Simulation summary

| crystal | symmetry | theory | formation energy from the elements [eV atom⁻¹] |
|---|---|---|---|
| Lu₃Sb₅O₁₂ | I4̄3m | r2SCANh | -2.39 |
| AlHf₂N MAX phase | - | r2SCAN meta-GGA | -1.17 |
| Ruddlesden–Popper Ta₂SrLi₂O₇ | I4/mmm | r2SCAN+rVV10 | -3.09 |
| TiMg₄Ge₃O₁₂ | R3 | HSE06 hybrid DFT | -2.41 |
| GdTi₃B₄O₁₂ | R32 | r2SCAN meta-GGA | -2.96 |
| Cs₂FeSO₄F₂ | P1̄ | r2SCAN+U | -2.20 |
| Rh-Pt-Ag-Cd compound RhPtAg₂Cd₄ | P4mm | r2SCAN+rVV10 | -0.17 |
| Cs2NiPdCl6 | P-3m1 | r2SCAN+U | -1.45 |
| Mg(SO₃F)₂·2H₂O | P2₁/c | r2SCAN+rVV10 | -1.67 |
| Mn2Fe2B | Pbcm | r2SCAN meta-GGA | -0.06 |
| lithium tin phosphide (LiSnP) | P6₃mc | rev-vdW-DF2 | -0.34 |
| VZn | Pm-3m | GGA-PBE | 0.19 |
| Ba₃O₅C | I4/mcm | r2SCAN meta-GGA | -2.53 |
| Ir-Be compound IrBe₃ | I4/mmm | r2SCAN meta-GGA | -0.47 |
| TiLiP₂S₆ | C2 | r2SCAN+rVV10 | -0.85 |
| BaInSn | P63/mmc | r2SCAN meta-GGA | -0.70 |